LiRuSi2O6 [R3] was studied in PBEsol, where its average volume per atom equals 8.5 A^3/atom. tetragonal Hf₂TiGe₂ [P4/mbm, No. 127] was studied in optB88-vdW (remark: doubtful: it includes the strain energy of another functional's geometry), where its formation energy equals -0.62 eV per atom.